Calculated properties

Task: estimate the HSE06 hybrid DFT result for orthorhombic Zn3Zr2O7 (Cmc21).
Answer: calculated electronic band gap 4.50 eV

Q: What does r2SCAN with the gap of HSE06, with independent particles give for Mg3UN4 (Cmmm) (gap: HSE06, wavelength: 286, period: 78, width: 24, height: 118)?
A: The film refractive index at 286 nm is 2.82 and the film extinction coefficient at 286 nm is 0.75.

Q: What does r2SCAN+rVV10 give for tetragonal Ba2InO4 (I4/mmm)?
A: The G-modulus is 46 GPa and the Young's modulus E is 119 GPa.

Q: What does AMSET without the carriers' screening of phonons (r2SCAN's bands fitted to HSE06's, with spin-orbit coupling) give for monoclinic Sc2GeTe4 (C2/m)?
A: The POP share of the total hole scattering rate at room temperature (pure crystal) is 98 %, the p-type power factor anisotropy at room temperature (AMSET, best-axis peak over worst-axis value at the same doping) is 4.2, the (S²σ)_max for hole doping along the highest-PF axis (AMSET, T = 300 K) is 10.0 μW/(cm K²), the AMSET-predicted p-type electrical conductivity at a carrier density of 10¹⁹ cm⁻³ and T = 300 K is 57 S/cm and the μ_h (p = 10¹⁹ cm⁻³, 300 K, AMSET) is 36 cm²/(V s).

Q: What does r2SCAN, with independent particles give for rhombohedral Nb4CN3 (R-3m) (gap: HSE06, wavelength: 248, period: 100, width: 30, height: 100)?
A: The film refractive index at 248 nm is 2.69 and the film extinction coefficient at 248 nm is 1.64.

Task: estimate the HSE06 hybrid DFT result for monoclinic CuMg2InSe4 (Cm).
Answer: formation energy -0.98 eV/atom

Task: estimate the ensemble Monte Carlo (on r2SCAN's valleys corrected by HSE06, with an input set by hand) result for Ruddlesden-Popper Sr2TiO4 (I4/mmm) (bands: hse06, direction: fastest, kelvin: 300, field: 300, length: 50, mass: 1.0) (remark: with an input chosen by hand).
Answer: electron drift velocity v_d at E = 300 kV/cm 0.32 10⁷ cm/s, average carrier energy for electrons under a 300 kV/cm applied field 0.044 eV, mean electron velocity over the first 50 nm of travel (E = 300 kV/cm) 0.321 10⁷ cm/s and Monte Carlo electron mobility along the field 14 cm²/(V s)

Task: estimate the HSE06 hybrid DFT result for Gd3NSe3 (Pnma).
Answer: calculated electronic band gap 1.86 eV